Simulation summary

orthorhombic MgMn5Ir2 (space group Amm2); MACE-MPA-0 (machine-learned potential); Voigt–Reuss–Hill shear modulus: 52.54 GPa; Hill-averaged Young's modulus: 132.0 GPa; Poisson's ratio (Hill): 0.256; longitudinal sound velocity vl (polycrystalline): 3.906 km s⁻¹; transverse elastic wave velocity in the polycrystal: 2.236 km s⁻¹; elastic-constant Debye temperature TD: 310.6 K
orthorhombic Fe2CoNi5 (space group Pmmm); EAM (force field); cell volume per atom: 11.1 Å^3/atom